DFT results

crystal; space group; theory; result
Zr12Si8SeS3; Pmm2; r²SCAN; E_form -1.21 eV atom⁻¹
CuKTeO5; P21/m; r²SCAN+rVV10; volume 15.0 Å3/atom